Simulation summary

formula, system, functional, remark, log10 of the relative uptake rate on Mo(110) versus SiOCH at 150 °C, log10 of the relative uptake rate on Mo(110) versus SiOCH at 250 °C, log10 of the relative uptake rate on Mo(110) versus SiOCH at 350 °C
"bare Mo(110) versus methylated amorphous SiO2 (a model of SiOCH), with 2.8 Si-CH3 and 1.4 OH per nm²", "initial uptake of tetrakis(dimethylamido)molybdenum with no inhibitor, precursor at 10 Pa", transition-state theory on rev-vdW-DF2//r²SCAN+rVV10 (no better than guessing on published processes), "this method missed its lab check on sticking probabilities; first steps on ideal surfaces, not a film's selectivity; one patch of a glass that a learned potential made; the slab may have a lower form; this approach missed its lab check on selectivity; uptake on Mo(110) may be too high", 0.0, 0.2, 0.9